Computed values

When the (100) face of tetragonal CaRh$_{2}$GeP (I4mm) (4.0 Å thick film) is calculated with DFT (r2SCAN), the DOS within ~0.2 eV of E$_{F}$ is 0.515 states/eV per atom.
When the (110) surface of Rh2PdZn3 (P4/mmm) (8.4 Å film) is calculated with DFT (PBEsol) (remark: doubtful), the DOS within ~0.2 eV of E$_{F}$ is 0.576 states/eV per atom.
We ran WC on the (110) surface of Ti4PtZn (P4/mmm) (8.8 Å film) and found that its DOS within ~0.2 eV of E$_{F}$ is 1.226 states/eV per atom.
We ran DFT (PBEsol) on the (100) surface plane of YMn₂Si₂ (I4/mmm) (slab thickness = 3.8 Å) and found that its DOS within ~0.2 eV of E$_{F}$ is 0.823 states/eV per atom and its maximum local spin moment is 2.572 μB.